Simulation summary

Task: estimate the PBE0-D3(BJ)//ωB97X-D3(BJ) result for the gas-phase ion-pair formation e⁻ + PCl2(SMe) → PCl(SMe)⁺ + Cl⁻ + e⁻ (remark: not checked against measurements).
Answer: 0 K thermochemical threshold energy 7.32 eV

Task: estimate the r²SCAN-D4//ωB97X-D3(BJ) result for the gas-phase dissociative ionization e⁻ + MoO2Cl(OiPr) → MoO2(OiPr) + Cl⁺ + 2 e⁻ (remark: not checked against measurements).
Answer: 0 K thermochemical threshold energy 17.49 eV

Task: estimate the PBE0-D3(BJ)//ωB97X-D3(BJ) result for the gas-phase dissociative electron attachment e⁻ + O2CH → HCO + O⁻ (parent molecule: the neutral radical of the formato ligand) (remark: not checked against measurements).
Answer: 0 K thermochemical threshold energy 3.03 eV

Q: What does r²SCAN-D4//ωB97X-D3(BJ) give for the gas-phase dissociative electron attachment e⁻ + CF3CHFCHF2 → CF3CHF + CHF2⁻ (parent molecule: 1,1,1,2,3,3-hexafluoropropane) (remark: not checked against measurements)?
A: The 0 K thermochemical threshold energy is 3.05 eV.

Task: estimate the ωB97M-V//ωB97X-D3(BJ) result for the ionizing electron collision that splits a free SbH molecule to give H + Sb⁺ + 2e (remark: not checked against measurements; an atom's spin-orbit lowering may be too small).
Answer: 0 K thermochemical threshold energy 11.10 eV

Task: estimate the CCSD(T)//ωB97X-D3(BJ) result for the gas-phase dissociative electron attachment e⁻ + Se(iPr)Cl → SeCl⁻ + iPr (remark: not checked against measurements).
Answer: 0 K thermochemical threshold energy 0.16 eV

Task: estimate the B2GP-PLYP-D3(BJ)//ωB97X-D3(BJ) result for the gas-phase dissociative electron attachment e⁻ + SiH2FCl → SiH2Cl + F⁻ (remark: not checked against measurements).
Answer: 0 K thermochemical threshold energy 3.19 eV

Q: What does B2GP-PLYP-D3(BJ)//ωB97X-D3(BJ) give for the gas-phase ion-pair formation e⁻ + CoCp(CO) → CoCp⁻ + CO⁺ + e⁻ (remark: not checked against measurements; a structure keeps a stray imaginary mode)?
A: The 0 K thermochemical threshold energy is 15.34 eV.

Task: estimate the B2GP-PLYP-D3(BJ)//ωB97X-D3(BJ) result for the gas-phase dissociative electron attachment e⁻ + InCl3 → InCl2⁻ + Cl (remark: not checked against measurements).
Answer: 0 K thermochemical threshold energy 0.25 eV

Q: What does PBE0-D3(BJ)//ωB97X-D3(BJ) give for the gas-phase dissociative ionization e⁻ + TaCl3(OMe) → TaCl2(OMe)⁺ + Cl + 2 e⁻ (remark: not checked against measurements)?
A: The 0 K thermochemical threshold energy is 11.16 eV.

Q: What does r²SCAN-D4//ωB97X-D3(BJ) give for the gas-phase dissociative ionization e⁻ + 4-MeOC6H4NH2 → C7H7O (SMILES COc1cc[c]cc1) + NH2⁺ + 2 e⁻ (parent molecule: 4-methoxyaniline)?
A: The 0 K thermochemical threshold energy is 15.23 eV.

Task: estimate the ωB97M-V//ωB97X-D3(BJ) result for the ReO2⁻ + NH2 channel of dissociative attachment to ReO2(NH2) in the gas phase (remark: not checked against measurements).
Answer: 0 K thermochemical threshold energy 2.11 eV

Task: estimate the B2GP-PLYP-D3(BJ)//ωB97X-D3(BJ) result for the gas-phase dissociative ionization e⁻ + GeH2(py) → GeH2 + pyridine⁺ + 2 e⁻ (py: pyridine) (remark: not checked against measurements).
Answer: 0 K thermochemical threshold energy 10.25 eV

Q: What does ωB97M-V//ωB97X-D3(BJ) give for the gas-phase dissociative electron attachment e⁻ + BH2(OMe) → BH(OMe)⁻ + H (remark: not checked against measurements)?
A: The 0 K thermochemical threshold energy is 4.32 eV.

Q: What does CCSD(T)//ωB97X-D3(BJ) give for the gas-phase ion-pair dissociation e⁻ + V(SiH3)Cl3 → V(SiH3)Cl2⁺ (rearranged) + Cl⁻ + e⁻ (remark: not checked against measurements; some of this molecule's thresholds have a large triples correction)?
A: The 0 K thermochemical threshold energy is 7.51 eV.

Q: What does PBE0-D3(BJ)//ωB97X-D3(BJ) give for the gas-phase ion-pair dissociation e⁻ + WOCl4 → WOCl3⁺ + Cl⁻ + e⁻ (remark: not checked against measurements)?
A: The 0 K thermochemical threshold energy is 7.41 eV.